Computed values

According to HSE06, Lu_Mo in scheelite-type MoCaO4 [I41/a] (25% Lu) has a lattice constant a of 5.351 Å, a lattice constant c of 11.45 Å, a mean distance from the doped site to its 4 nearest neighbours of 2.118 Å and a change in volume per atom of 4.141 %.
According to r2SCAN, Pt substituting for Ag in delafossite AgAlO2 [R-3m] (1 in 7) has a lattice constant a of 2.873 Å, a lattice constant c of 18.35 Å, a mean distance from the doped site to its 2 nearest neighbours of 2.056 Å and a change in volume per atom of -0.610 %.
At the r2SCAN level, Ru3Ge7 [Im-3m] shows a lattice constant a of 8.677 Å.
According to r2SCAN, N_C in tetragonal CoYC [P42/mmc] (1 in 8) has a lattice constant a of 3.636 Å, a lattice constant c of 6.867 Å, a mean distance from the doped site to its 2 nearest neighbours of 1.837 Å and a change in volume per atom of -0.521 %.
At the r2SCAN level, Bi_Pb (site 2 of 3) in trigonal Sn2Pb3MgSe6 [P3m1] (11.1% Bi) (remark: doubtful: the k-mesh, or the interpolation on it, may be too coarse) shows a lattice constant a of 4.203 Å, a lattice constant c of 21.34 Å and a change in volume per atom of -0.174 %.
According to r2SCAN, Cu_Co in CsCl-type CoSi [Pm-3m] (1 in 16) has a lattice constant a of 2.770 Å, a mean distance from the doped site to its 8 nearest neighbours of 2.424 Å and a change in volume per atom of 0.646 %.
According to r2SCAN, S substituting for As in In4N2AsSb [Pmm2] (1 in 4) has a lattice constant a of 3.827 Å, a lattice constant b of 8.051 Å, a lattice constant c of 5.837 Å, a mean distance from the doped site to its 4 nearest neighbours of 2.598 Å and a change in volume per atom of -0.324 %.
According to PBEsol, Bi_Te in tetragonal GdRbTe4 [P4/nbm] (1 in 16) has a lattice constant a of 6.706 Å, a lattice constant c of 9.262 Å, a mean distance from the doped site to its 3 nearest neighbours of 3.207 Å and a change in volume per atom of 0.400 %.
At the r2SCAN level, In_Mo in trigonal MoMgF6 [P-31c] (1 in 6) shows a lattice constant a of 4.994 Å, a lattice constant c of 9.462 Å, a mean distance from the doped site to its 6 nearest neighbours of 2.074 Å and a change in volume per atom of 0.769 %.
According to r2SCAN, tetragonal HgAgPS4 [I-4] has a lattice constant a of 5.965 Å, a lattice constant c of 9.646 Å, a density of 4.526 g/cm³, a mean distance to the nearest neighbour of 2.193 Å and a mean distance from Hg to its 4 nearest neighbours of 2.573 Å.
According to r2SCAN, Sb_Mg in zinc-blende MgSe (1 in 27) has a lattice constant a of 5.974 Å, a mean distance from the doped site to its 4 nearest neighbours of 2.849 Å and a change in volume per atom of 1.336 %.
At the r2SCAN level, rhombohedral MoLa2MgO6 [R-3] shows a lattice constant a of 5.681 Å and a lattice constant c of 13.47 Å.
At the r2SCAN level, Lu_Hf in tetragonal Hf2Si [I4/mcm] (1 in 16) shows a lattice constant a of 6.586 Å, a lattice constant c of 5.183 Å, a mean distance from the doped site to its 15 nearest neighbours of 3.198 Å and a change in volume per atom of 1.110 %.
At the r2SCAN level, Zr substituting for Ti in TiAl2 [Cmmm] (1 in 12) shows a lattice constant a of 3.929 Å, a lattice constant b of 12.15 Å, a lattice constant c of 3.997 Å, a mean distance from the doped site to its 12 nearest neighbours of 2.873 Å and a change in volume per atom of 1.237 %.
At the r2SCAN level, Cu substituting for Ca in orthorhombic CaTiO3 [Pnma] (1 in 8) shows a lattice constant a of 5.483 Å, a lattice constant b of 7.588 Å, a lattice constant c of 5.341 Å, a mean distance from the doped site to its 8 nearest neighbours of 2.507 Å and a change in volume per atom of -0.274 %.
At the r2SCAN level, hexagonal V2ScB6 [P6/mmm] shows a lattice constant a of 5.239 Å and a lattice constant c of 3.182 Å.